[HSEsol] AgBeSiP5 (space group I-4, No. 82): calculated E_gap = 0.68 eV
[r2SCAN] Sc4Ru7As6 (space group Im-3m, No. 229): volume = 15.6 Å^3/atom
[r²SCAN+U] Fr3CrF5 (space group P4/mbm, No. 127): E_form = -2.83 eV atom⁻¹
[PBE] La2Os2CuBr (space group P-3m1, No. 164): volume = 27.1 Å^3/atom
[HSE06] Rb3Ac2Ta3O12 (space group R3, No. 146): volume = 15.3 Å^3/atom
[r²SCANh] SrGd2Al2O7 (space group I4/mmm, No. 139): net magnetization = 0.00 μ_B/atom
[r2SCAN] V5Ir3 (space group P-4m2, No. 115): net magnetization = 0.00 μ_B/atom
[PBE] BaUAu4Si4 (space group P4/mmm, No. 123): density = 10.55 g/cm³, energy above the convex hull of competing phases = 83 meV atom⁻¹, cohesive energy (E_coh) = 4.20 eV atom⁻¹, electronic DOS g(EF) = 0.77 per eV per atom
[r2SCAN] AgZnPS4 (space group I-4): density = 3.54 g/cm³, energy above the convex hull of competing phases = -9 meV atom⁻¹, cohesive energy (E_coh) = 3.26 eV atom⁻¹ [lab value: AgZnPS4 (orthorhombic, Pna21): density = 3.829 g/cm³ (calculated from X-ray cell)]
[r2SCAN] LiIrH8 (space group I-4, No. 82): E_form = -0.14 eV atom⁻¹
[r²SCAN+rVV10] Ga2ZrBr6 (space group P21/c) (remark: the crystal is unstable): reaction energy for loss of bromine as a solid = 1.14 eV atom⁻¹
[r²SCAN+U] Fe2SbO6 (space group C2): density = 5.70 g/cm³